YTi2Rh3 (P4/mmm, No. 123), same cell size and shape as YHf2Rh3 by r²SCAN → Drude plasma energy (mean over directions) 3.191 eV, Drude plasma energy (in the basal plane) 3.743 eV, Drude plasma energy (along c) 1.591 eV, resistivity times mean free path, ρλ (mean over directions) 16.56 10⁻¹⁶ Ω m², resistivity times mean free path, ρλ (in the basal plane) 12.81 10⁻¹⁶ Ω m², resistivity times mean free path, ρλ (along c) 39.89 10⁻¹⁶ Ω m²
ordered In0.5Ga0.5Te (P4/mmm, No. 123), at 1.5 gigapascals by r²SCAN → Drude plasma energy (mean over directions) 6.019 eV, Drude plasma energy (in the basal plane) 6.175 eV, Drude plasma energy (along c) 5.695 eV, resistivity times mean free path, ρλ (mean over directions) 13.68 10⁻¹⁶ Ω m², resistivity times mean free path, ρλ (in the basal plane) 13.23 10⁻¹⁶ Ω m², resistivity times mean free path, ρλ (along c) 14.69 10⁻¹⁶ Ω m²